Simulation summary

[PBEsol ΔSCF on r2SCAN+rVV10 geometries] surface-hydroxylated m-HfO2(-111) (2.3 OH_t and 2.3 OH_br per nm²), C atom (in C6H15O3Ti; bonded to 3 H and C; one of 4 alike) of the adsorbed product of the step O-Ti(OiPr)3* + H2O → O-Ti(OH)(OiPr)2* + iPrOH (earlier: Ti(OiPr)4 binds at O-H and loses OiPr as iPrOH), adsorbed at an areal density of 0.76/nm² (remark: not checked against measurements; the product may have lower forms): core-level C 1s binding-energy shift (relative to C bonded to 3 H and C in gaseous Ti(OiPr)4) = -0.43 eV
[r2SCAN ΔSCF on r2SCAN+rVV10 geometries] unpassivated germanium (100) in the p(2×2) tilted-dimer structure, C atom (bonded to 3 H and N; one of 8 alike) of intact adsorbed Zr(NMe2)4, adsorbed at an areal density of 0.78/nm² (remark: not checked against measurements): C 1s BE shift relative to the average over 8 C atoms with 3 H and one N neighbor in free Zr(NMe2)4 molecules = -0.37 eV, initial-state part of the C 1s shift (relative to C bonded to 3 H and N in gaseous Zr(NMe2)4, a mean over 8 such atoms) = 1.36 eV, screening part of the C 1s XPS binding-energy shift relative to C bonded to 3 H and one N in gas-phase TDMAZ, averaged over 8 such atoms = -1.73 eV
[HSE06 ΔSCF on r2SCAN+rVV10 geometries] (-111)-oriented monoclinic ZrO2 after surface hydroxylation (4.5 × 10¹⁴ OH/cm² in bridging sites), C atom (bonded to 3 H and C; one of 3 alike) of intact adsorbed tBuCOOH, adsorbed at an areal density of 0.75/nm² (remark: not checked against measurements; at best metastable, as a reacted form is lower): core-level C 1s binding-energy shift (relative to C bonded to 3 H and C in gaseous tBuCOOH, a mean over 3 such atoms) = -0.41 eV
[HSE06 ΔSCF on r2SCAN+rVV10 geometries] AlN(0001) slab with three F adatoms per four first-layer Al atoms, C atom (bonded to 3 H and N; C-N 1.51 Å) of intact adsorbed SiMe3(NMe2), adsorbed at an areal density of 1.00/nm² (remark: not checked against measurements; the slab has an unscreened polarization field; a bond of the surface opens): C 1s BE shift referenced to C attached to 3 H and one N in TMSDMA vapor = 0.46 eV
[r2SCAN ΔSCF on r2SCAN+rVV10 geometries] uncovered (0001) face of ruthenium, C atom (bonded to 3 H and C; one of 8 alike) of intact adsorbed Ti(OiPr)4, adsorbed at an areal density of 0.63/nm² (remark: not checked against measurements): core-level C 1s binding-energy shift (relative to C bonded to 3 H and C in gaseous Ti(OiPr)4, after adding the adsorbate-free surface's work function) = -0.15 eV, initial-state part of the C 1s shift (relative to C bonded to 3 H and C in gaseous Ti(OiPr)4, after adding the adsorbate-free surface's work function) = 1.64 eV, final-state (screening) part of the C 1s shift (relative to C bonded to 3 H and C in gaseous Ti(OiPr)4, after adding the adsorbate-free surface's work function) = -1.79 eV
[HSE06 ΔSCF on r2SCAN+rVV10 geometries] non-crystalline Al2O3 carrying 7.2 OH per nm² of surface, C atom (in a molecule with no bond to the surface; bonded to 2 C and F; one of 2 alike) of intact adsorbed hexafluorobutadiene, adsorbed at an areal density of 0.90/nm² (remark: not checked against measurements; one small patch, and a learned potential made the glass; the surface is metastable, as it has a lower form): ΔE_B(C 1s) relative to C(2 C, F) in gaseous C4F6 = -1.42 eV
[HSE06 ΔSCF on r2SCAN+rVV10 geometries] bare Si(100), with buckled dimers (p(2×2)), C atom (bonded to 3 H and Si; one of 6 alike) of intact adsorbed SiMe3(NHSiMe3), coverage 0.85 per nm² (remark: not checked against measurements; at best metastable, as a reacted form is lower): core-level C 1s binding-energy shift (relative to C bonded to 3 H and Si in gaseous SiMe3(NHSiMe3)) = -0.17 eV
[r2SCAN ΔSCF on r2SCAN+rVV10 geometries] non-crystalline SiO2 carrying 4.1 OH per nm² of surface, C atom (in a molecule with no bond to the surface; bonded to 2 H, O and C; C-O 1.44 Å, C-C 1.51 Å) of intact adsorbed (3-aminopropyl)triethoxysilane, adsorbed at an areal density of 0.69/nm² (remark: not checked against measurements; one small patch, and a learned potential made the glass; the surface is metastable, as it has a lower form): core-level C 1s binding-energy shift (relative to C bonded to 2 H, O and C in gaseous APTES) = 0.03 eV, initial-state part of the C 1s shift (relative to C bonded to 2 H, O and C in gaseous APTES) = 0.76 eV
[r2SCAN ΔSCF on HSE06 geometries] SiO2 on the polar faces of 4H-SiC (model 4), C atom (bonded to 1 N at 1.43 Å and 3 C at 1.64 to 1.69 Å; bonded to the added N; 0.9 Å into the 4H-SiC from the interface at the Si face (0001) of 4H-SiC) at a regular C-C bond with added NH (charge 0; 0.1 Å into the 4H-SiC from the interface at the Si face (0001) of 4H-SiC) in a stack (remark: atoms' shifts narrowly missed their lab check; one small model of the interface; a bond of the stack has broken; the named bond stays whole, and another breaks): C 1s core-level shift relative to the same atom in the defect-free structure = 0.86 eV
[PBEsol ΔSCF on r2SCAN+rVV10 geometries] 0.5 ML O(3-fold hollow)/Mo(110)-(2×1), C atom (bonded to 3 H and C; C-C 1.53 Å; one of 3 alike) of intact adsorbed Hf(NEtMe)4, adsorbed at an areal density of 0.55/nm² (remark: not checked against measurements; at best metastable, as a reacted form is lower): core-level C 1s binding-energy shift (relative to C bonded to 3 H and C in gaseous Hf(NEtMe)4, after adding the adsorbate-free surface's work function) = -0.36 eV
[r2SCAN ΔSCF on r2SCAN+rVV10 geometries] hydroxylated wz-ZnO(0001) (5.6 μ-OH nm⁻²), C atom (bonded to H and 2 C) of intact adsorbed hexafluoroacetylacetone (enol), adsorbed at an areal density of 0.92/nm² (remark: not checked against measurements; the slab has an unscreened polarization field; a bond of the surface opens): ΔBE(C 1s) vs. C bonded to H and 2 C in Hhfac(g) = -4.43 eV, initial-state part of the C 1s shift (relative to C bonded to H and 2 C in gaseous Hhfac) = -2.85 eV, final-state (screening) part of the C 1s shift (relative to C bonded to H and 2 C in gaseous Hhfac) = -1.58 eV
[HSE06 ΔSCF on r2SCAN+rVV10 geometries] non-crystalline Ta2O5 carrying 4.7 OH per nm² of surface, C atom (in C7H12HfNO; bonded to 3 H and N; one of 2 alike) of the adsorbed product of the step O-Hf(C5H5)(NMe2)2* + H2O → O-Hf(C5H5)(NMe2)(OH)* + HNMe2 (earlier: HfCp(NMe2)3 binds at O-H and loses NMe2 as HNMe2), adsorbed at an areal density of 0.79/nm² (remark: not checked against measurements; one small patch, and a learned potential made the glass; the surface is metastable, as it has a lower form; the product may have lower forms): XPS C 1s chemical shift referenced to C bonded to 3 H and one N in gaseous tris(dimethylamido)cyclopentadienylhafnium = -0.53 eV